First-principles data

Crystal	Symmetry	System	Theory	Result	experiment
Nb2Ir2InSb	I-42d	-	DFT-HSE06	calculated bandgap 1.0 eV	-
C14H12N2O4	P-1	-	r2SCAN+rVV10 shifted to the HSE06 gap	long-wavelength index of refraction 1.82; electronic contribution to the dielectric constant 3.30; index of refraction at 589 nm 1.89; birefringence in the long-wavelength limit 0.491; 589 nm birefringence 0.591; V-number 14	-
Na3(H2SO4)(HSO4)3	P1	-	DFT-r2SCAN	E_hull 1 meV/atom; atomization energy per atom 4.09 eV atom⁻¹; mass density 2.39 g cm⁻³	-
Ag6InGa	R-3	-	DFT-r2SCAN	spectral reflectance R(λ) at 450 nm 70 %; spectral reflectance R(λ) at 550 nm 74 %; spectral reflectance R(λ) at 633 nm 78 %; spectral reflectance R(λ) at 650 nm 78 %	-
CoAl2Cr3S8	R3m	-	DFT-r2SCAN	maximum sphere-projected spin moment 2.77 Bohr magnetons	-
YAuGeS3	Cmcm	-	DFT-r2SCAN	non-SOC r2SCAN band gap 1.01 eV	-
Tl2U2SnTe6	C2/m	-	r2SCAN+rVV10	E_form -0.7 eV atom⁻¹	-
Rh9Ir2Pt	P4/mmm	193Ir Mössbauer spectrum	DFT-r2SCAN	chemical isomer shift of Ir relative to iridium metal 0.71 mm/s	-
Cs2H2Po	C2/c	-	r2SCAN+rVV10	cesium electric field gradient (Vzz) 1.93 ×10²¹ V/m²; asymmetry parameter of the electric field gradient at Cs 0.03; absolute value of the nuclear quadrupole coupling constant of cesium 0.160 MHz; highest ν_NQR(Cs) 0.034 MHz; hydrogen electric field gradient (Vzz) 3.10 ×10²¹ V/m²; asymmetry parameter of the electric field gradient at H 0.00	-
V2SbO6	P42nm	-	r2SCAN+U	density of states effective mass for electrons 16 m_0; 300 K effective density of conduction-band states NC 1.6e+21 per cm³; energy separation to the next conduction band of the same spin 0.19 eV; hole eff. mass 2.6 m_0; hole density-of-states effective mass 3.3 m_0; effective valence band density of states (300 K) 1.5e+20 per cm³	-
Rb3Ho2BiS6	C2/m	-	r2SCAN+rVV10	volume per atom 27 Å³/atom	-
Zn5Al3	Cmmm	-	DFT-r2SCAN	elastic shear modulus 24.7 GPa; Young's modulus (Y) 67.8 GPa; Poisson's coefficient ν 0.37; mass density 5.61 g cm⁻³; bulk modulus 88.4 GPa; elastic anisotropy index Aᵁ 4.8	-
VO2	P-1	-	r2SCAN+U	B/G 1.83; vl 6.49 km/s; transverse sound velocity 3.65 km/s; vm 4.06 km/s; Debye characteristic temperature 531 K; κL,min 1.5 W/m-K	VO2.00 (alloy): Debye temperature 700 K (powder, calorimetric, from heat capacity at 150 K, semiconducting phase)
Ra2ZnPuO6	Fm-3m	-	DFT-r2SCAN	magnitude of the spin contribution to the plutonium magnetic moment in the presence of SOC 1.89 Bohr magnetons	-
VW4Ir5	P4/mmm	-	DFT-r2SCAN	elastic shear modulus 194 GPa; Young's modulus (Y) 490 GPa; Poisson's coefficient ν 0.26; mass density 19.8 g cm⁻³; bulk modulus 343 GPa; elastic anisotropy index Aᵁ 0.71	-
Rb4AuICl2	P2/m	-	r2SCAN+rVV10	E_form -1.6 eV atom⁻¹	-